Computed values

## Zr2TaSi2 in P4/mbm, (100) surface, 17.1 Å film
vdW-DF-C09 results
remark: doubtful: it includes the strain energy of another functional's geometry
surface energy: 3.04 J/m²

## SnZn2Sb2 in I4cm, (100) surface, 12.5 Å film
PBEsol results
surface energy: 0.45 J/m²

## PdCaSeO$_{6}$ (11$\bar{2}$0) surface in P312, film thickness 7.5 Å
HISS results
remark: doubtful: it includes the strain energy of another functional's geometry
surface energy: 1.47 J/m²

## Ni$_{2}$Pt$_{2}$Fe (11$\bar{2}$0) surface in R3m, film thickness 6.6 Å
r²SCAN results
surface energy: 2.10 J/m²

## TaCu5 in P4/mmm, (101) surface, 10.5 Å film
ADP (force field) results
surface energy: 1.85 J/m²

## AuPdSb$_{2}$ (10$\bar{1}$0) surface in P$\bar{3}$m1, film thickness 11.1 Å
HSE06 results
remark: doubtful: it includes the strain energy of another functional's geometry
surface energy: 0.54 J/m²

## Fr2VOF5 in I4mm, (100) surface, 6.3 Å film
PET-MAD-S 1.6 (machine-learned potential) results
surface energy: 0.24 J/m²

## Ru$_{2}$YbGe$_{2}$ (100) surface in I4/mmm, film thickness 10.5 Å
r²SCAN results
surface energy: 1.90 J/m²